DFT results

compound; symmetry; theory; result
double perovskite Ba2CaTeO6; -; HSE06; calculated E_gap 5.2 eV
orthorhombic ZrFe6Al6; Immm; r2SCAN; compression modulus 126 GPa